Formula; Space group; System; Theory; Result
Sn4SiGe5; No. 160; -; GFN1-xTB (tight binding); "C44 18.18 GPa; Hill-averaged Poisson ratio 0.353; Vickers hardness (empirical model) 2.901 GPa"
BiS2; No. 12; (001) facet, 4.4 Å thick film; TPSS; valence band maximum below the vacuum level 5.56 eV